DFT results

Calculations on an O atom (bonded to 1 In and 2 Ga; 2.76 Å from the defect) at interstitial H (charge -1; as H on metal; nearest metals Ga at 1.5 Å, In at 2.7 Å, Ga at 2.8 Å, Ga at 3.5 Å and Ga at 3.6 Å) in amorphous In-Ga oxide (In:Ga = 1:2) with LAK on r2SCAN geometries (remark: such values missed their lab check; a learned potential made the glass; usually not the lowest form at this charge; includes a lasting rearrangement of the glass) yield an electric quadrupole coupling constant C_Q of the O-17 nucleus of 6.13 MHz.
With r²SCAN, we obtain for an O atom (bonded to 1 Ga and 2 Zn; 2.31 Å from the defect) at an O vacancy with one H 2.6 Å away (charge -1; as H on metal; the missing O was bonded to 1 Ga and 3 Zn; the metals nearest to the vacant site are Ga at 1.5 Å, Zn at 1.7 Å, Zn at 1.8 Å, Zn at 3.0 Å and Ga at 3.3 Å) in amorphous multicomponent oxide with In, Ga and Zn cations in a mole ratio of 1:3:2 (remark: such values missed their lab check; a learned potential made the glass; metals trap two of the electrons, and in HSE06 such forms are almost never as stable as charge +1) an electric quadrupole coupling constant C_Q of the O-17 nucleus of 4.67 MHz and a quadrupole asymmetry parameter η of 0.30.
Calculations on an O atom (bonded to 1 Ga and 3 Zn at 1.91 to 2.21 Å) in amorphous Ga-Zn-O with Ga:Zn = 1:2 (defect-free quenched configuration #5) with r²SCAN (remark: such values missed their lab check; a learned potential made the glass) yield an electric quadrupole coupling constant C_Q of the O-17 nucleus of 3.40 MHz and a quadrupole asymmetry parameter η of 0.68.
Calculations on an O atom (bonded to 2 In and 1 Ga; 2.97 Å from the defect) at an O vacancy (charge 0; the missing O was bonded to 4 In; nearest metals In at 1.7 Å, In at 2.1 Å, In at 2.1 Å, In at 2.3 Å and Ga at 3.3 Å) in amorphous multicomponent oxide with In, Ga and Zn cations in a mole ratio of 3:2:1 with HSE06 on r2SCAN geometries (remark: such values missed their lab check; a learned potential made the glass) yield an electric quadrupole coupling constant C_Q of the O-17 nucleus of 5.46 MHz.
Calculations on an O atom (bonded to 3 Ga; 2.23 Å from the defect) at an O vacancy holding one H (charge -1; as H on metal; the missing O was bonded to 1 In and 2 Ga; nearest metals Ga at 1.6 Å, In at 1.7 Å, Ga at 2.2 Å, Ga at 3.3 Å and In at 3.4 Å) in amorphous In-Ga-O with In:Ga = 1:5 with r²SCAN (remark: such values missed their lab check; a learned potential made the glass; metals trap two of the electrons, and in HSE06 such forms are almost never as stable as charge +1; includes a lasting rearrangement of the glass) yield an electric quadrupole coupling constant C_Q of the O-17 nucleus of 4.71 MHz and a quadrupole asymmetry parameter η of 0.43.
With HSE06 on r2SCAN geometries, we obtain for an O atom (bonded to 4 Zn; 3.11 Å from the defect) at interstitial H (charge -1; as a hydroxyl; nearest metals Zn at 2.4 Å, Zn at 2.4 Å, Zn at 2.5 Å, Ga at 2.6 Å and Zn at 2.8 Å) in amorphous Ga-Zn-O with Ga:Zn = 1:5 (remark: such values missed their lab check; a learned potential made the glass; metals trap two of the electrons, and in HSE06 such forms are almost never as stable as charge +1) an electric quadrupole coupling constant C_Q of the O-17 nucleus of 2.69 MHz.
With r²SCAN, we obtain for an O atom (bonded to 1 In, 2 Ga and 1 Zn at 1.87 to 2.24 Å) in amorphous In-Ga-Zn oxide (In:Ga:Zn = 4:1:1) (defect-free, quenched sample 5) (remark: such values missed their lab check; a learned potential made the glass) an electric quadrupole coupling constant C_Q of the O-17 nucleus of 2.92 MHz and a quadrupole asymmetry parameter η of 0.23.
With r²SCAN, we obtain for an O atom (bonded to 1 In, 1 Ga and 2 Zn; 2.94 Å from the defect) at interstitial H (charge -1; as H on metal; nearest metals Zn at 1.6 Å, Zn at 1.9 Å, Ga at 2.5 Å, Zn at 2.6 Å and Ga at 3.0 Å) in amorphous In-Ga-Zn oxide (In:Ga:Zn = 1:1:2) (remark: such values missed their lab check; a learned potential made the glass; usually not the lowest form at this charge) an electric quadrupole coupling constant C_Q of the O-17 nucleus of -2.94 MHz and a quadrupole asymmetry parameter η of 0.43.
Calculations on an O atom (bonded to 1 In and 3 Zn at 2.00 to 2.26 Å) in amorphous In-Zn-O with In:Zn = 1:5 (defect-free quenched configuration #6) with r²SCAN (remark: such values missed their lab check; a learned potential made the glass) yield an electric quadrupole coupling constant C_Q of the O-17 nucleus of 4.11 MHz and a quadrupole asymmetry parameter η of 0.30.
With HSE06 on r2SCAN geometries, we obtain for an O atom (bonded to 1 In and 2 Ga; 2.75 Å from the defect) at an O vacancy (charge +2; the missing O was bonded to 2 In and 2 Ga; nearest metals Ga at 2.4 Å, In at 2.5 Å, Ga at 2.6 Å, In at 2.9 Å and In at 3.6 Å) in amorphous multicomponent oxide with In, Ga and Zn cations in a mole ratio of 2:3:1 (remark: such values missed their lab check; a learned potential made the glass) an electric quadrupole coupling constant C_Q of the O-17 nucleus of 4.24 MHz.
Calculations on an O atom (bonded to 3 In and 1 Ga at 1.89 to 2.40 Å) in amorphous multicomponent oxide with In, Ga and Zn cations in a mole ratio of 3:1:1 (defect-free quenched configuration #6) with HSE06 on r2SCAN geometries (remark: such values missed their lab check; a learned potential made the glass) yield an electric quadrupole coupling constant C_Q of the O-17 nucleus of -3.26 MHz.
Calculations on an O atom (bonded to 2 In and 2 Zn at 1.94 to 2.12 Å) in amorphous In-Zn-O with In:Zn = 5:1 (defect-free quenched configuration #4) with HSE06 on r2SCAN geometries (remark: such values missed their lab check; a learned potential made the glass) yield an electric quadrupole coupling constant C_Q of the O-17 nucleus of 2.52 MHz.
Calculations on an O atom (bonded to 2 In and 1 Ga; 3.50 Å from the defect) at interstitial H (charge -1; as a hydroxyl; nearest metals Ga at 2.3 Å, In at 2.6 Å, In at 2.7 Å, Ga at 2.7 Å and Ga at 2.7 Å) in amorphous In-Ga-O with In:Ga = 1:1 with LAK on r2SCAN geometries (remark: such values missed their lab check; a learned potential made the glass; metals trap two of the electrons, and in HSE06 such forms are almost never as stable as charge +1; includes a lasting rearrangement of the glass) yield an electric quadrupole coupling constant C_Q of the O-17 nucleus of 4.61 MHz.
With LAK on r2SCAN geometries, we obtain for an O atom (bonded to 3 Ga; 3.63 Å from the defect) (the higher in coupling of 2 such) at an O vacancy (charge +2; the missing O was bonded to 3 Ga; nearest metals Ga at 1.7 Å, Ga at 2.1 Å, Ga at 2.8 Å, Ga at 3.1 Å and Ga at 3.6 Å) in amorphous Ga2O3 (remark: such values missed their lab check; a learned potential made the glass; includes a lasting rearrangement of the glass) an electric quadrupole coupling constant C_Q of the O-17 nucleus of 5.99 MHz.
With r²SCAN, we obtain for an O atom (bonded to 1 In, 1 Ga and 1 Zn; 3.24 Å from the defect) at an O vacancy (charge +2; the missing O was bonded to 1 In and 2 Ga; nearest metals In at 2.4 Å, Ga at 2.4 Å, Zn at 2.7 Å, Zn at 2.8 Å and Zn at 3.0 Å) in amorphous multicomponent oxide with In, Ga and Zn cations in a mole ratio of 1:2:1 (remark: such values missed their lab check; a learned potential made the glass) an electric quadrupole coupling constant C_Q of the O-17 nucleus of -3.86 MHz and a quadrupole asymmetry parameter η of 0.89.
With HSE06 on r2SCAN geometries, we obtain for an O atom (neighbours Ga at 1.88 Å (which has 4 O), In at 2.06 Å (4 O), In at 2.08 Å (5 O); 2.71 Å from the defect) at an O vacancy holding one H (charge +1; as H on metal; the missing O was bonded to 4 In; nearest metals In at 2.2 Å, In at 2.2 Å, In at 2.5 Å, In at 2.6 Å and Ga at 3.6 Å) in amorphous In-Ga oxide (In:Ga = 2:1) (remark: such values missed their lab check; a learned potential made the glass) an electric quadrupole coupling constant C_Q of the O-17 nucleus of 6.29 MHz and a quadrupole asymmetry parameter η of 0.38.
With r²SCAN, we obtain for an O atom (bonded to 2 In and 3 Zn; 3.73 Å from the defect) at two interstitial H from a split H2 (charge 0; as one H on metal and a hydroxyl; the metals nearest to either H are Zn at 1.6 Å, Zn at 2.4 Å, Zn at 2.4 Å, Zn at 2.5 Å and In at 2.6 Å) in amorphous In-Zn-O with In:Zn = 1:2 (remark: such values missed their lab check; a learned potential made the glass) an electric quadrupole coupling constant C_Q of the O-17 nucleus of -1.90 MHz and a quadrupole asymmetry parameter η of 0.45.
Calculations on an O atom (bonded to 3 In and 1 Zn at 2.09 to 2.24 Å) in amorphous In-Zn-O with In:Zn = 2:1 (defect-free quenched configuration #7) with HSE06 on r2SCAN geometries (remark: such values missed their lab check; a learned potential made the glass) yield an electric quadrupole coupling constant C_Q of the O-17 nucleus of 3.99 MHz.
With LAK on r2SCAN geometries, we obtain for an O atom (bonded to 3 In and 1 Zn; 2.76 Å from the defect) at an O vacancy holding one H (charge -1; as H on metal; the missing O was bonded to 4 In; nearest metals In at 2.0 Å, In at 2.0 Å, In at 2.5 Å, In at 2.5 Å and Zn at 3.4 Å) in amorphous multicomponent oxide with In, Ga and Zn cations in a mole ratio of 10:1:1 (remark: such values missed their lab check; a learned potential made the glass; it may ionize in a larger cell; metals trap two of the electrons, and in HSE06 such forms are almost never as stable as charge +1) an electric quadrupole coupling constant C_Q of the O-17 nucleus of -2.74 MHz.
Calculations on an O atom (bonded to 3 In and 1 Zn; 1.85 Å from the defect) at an O vacancy (charge +2; the missing O was bonded to 2 In and 2 Zn; nearest metals In at 2.1 Å, Zn at 2.4 Å, In at 2.5 Å, Zn at 2.7 Å and Zn at 2.9 Å) in amorphous In-Ga-Zn oxide (In:Ga:Zn = 5:1:3) with r²SCAN (remark: such values missed their lab check; a learned potential made the glass; includes a lasting rearrangement of the glass) yield an electric quadrupole coupling constant C_Q of the O-17 nucleus of 2.62 MHz and a quadrupole asymmetry parameter η of 0.80.
Calculations on an O atom (bonded to 1 In, 2 Ga and 1 Zn; 3.01 Å from the defect) at an O vacancy with one H 2.7 Å away (charge -1; as H on metal; the missing O was bonded to 1 In and 3 Zn; the metals nearest to the vacant site are In at 1.4 Å, Zn at 2.2 Å, Zn at 2.4 Å, Zn at 3.0 Å and In at 3.2 Å) in glassy InGaZnO₄ with LAK on r2SCAN geometries (remark: such values missed their lab check; a learned potential made the glass; metals trap two of the electrons, and in HSE06 such forms are almost never as stable as charge +1; includes a lasting rearrangement of the glass) yield an electric quadrupole coupling constant C_Q of the O-17 nucleus of -1.38 MHz.
Calculations on an O atom (bonded to 3 Ga; 3.36 Å from the defect) at an O vacancy (charge +2; the missing O was bonded to 3 Ga; nearest metals Ga at 1.8 Å, Ga at 1.9 Å, Ga at 2.6 Å, Ga at 3.2 Å and Ga at 3.3 Å) in amorphous Ga-Zn-O with Ga:Zn = 5:1 with r²SCAN (remark: such values missed their lab check; a learned potential made the glass; includes a lasting rearrangement of the glass) yield an electric quadrupole coupling constant C_Q of the O-17 nucleus of 5.26 MHz and a quadrupole asymmetry parameter η of 0.12.
Calculations on an O atom (bonded to 1 Ga and 2 Zn; 2.91 Å from the defect) at an O vacancy holding one H (charge +1; as H on metal; the missing O was bonded to 1 Ga and 3 Zn; nearest metals Ga at 1.9 Å, Zn at 2.1 Å, Zn at 2.7 Å, Ga at 2.8 Å and Zn at 3.1 Å) in amorphous Ga-Zn oxide (Ga:Zn = 1:1) with LAK on r2SCAN geometries (remark: such values missed their lab check; a learned potential made the glass) yield an electric quadrupole coupling constant C_Q of the O-17 nucleus of 3.73 MHz.
With HSE06 on r2SCAN geometries, we obtain for an O atom (bonded to 1 In and 2 Ga at 1.87 to 2.06 Å) in amorphous multicomponent oxide with In, Ga and Zn cations in a mole ratio of 1:4:1 (defect-free quenched configuration #4) (remark: such values missed their lab check; a learned potential made the glass) an electric quadrupole coupling constant C_Q of the O-17 nucleus of 4.28 MHz.